Calculated properties

RPBE predicts that the (10-14) surface of WNiP2 (P63/mmc) (slab: large) has a ΔE_H2O* (RPBE) of -0.57 eV, a ΔE_NH3* (RPBE) of -0.85 eV and a RPBE adsorption energy difference (H2O minus NH3) of 0.28 eV.
RPBE predicts that the (110) surface of L21 ScAg2In (slab: large) has a ΔE_H2O* (RPBE) of -0.64 eV, a ΔE_NH3* (RPBE) of -0.85 eV and a RPBE adsorption energy difference (H2O minus NH3) of 0.207 eV.
RPBE predicts that the (110) surface of V2WO6 (P42/mnm) (slab: large) has a ΔE_H2O* (RPBE) of -0.47 eV.
RPBE gives the (010) surface of FeCo2Sn2 (Pmma) (slab: large) a ΔE_H2O* (RPBE) of -0.18 eV, a ΔE_NH3* (RPBE) of -0.52 eV and a RPBE adsorption energy difference (H2O minus NH3) of 0.344 eV.